Calculated properties

When monoclinic Rb₃La₂BiSe₆ [C2/m] is calculated with r²SCAN+rVV10 shifted to the HSE06 gap, the n(0) is 2.42, the ion-clamped dielectric constant is 5.86, the real part of the complex refractive index at 589 nm is 2.62, the long-wavelength birefringence is 0.164, the birefringence at 589 nm is 0.230 and the constringence is 9.0.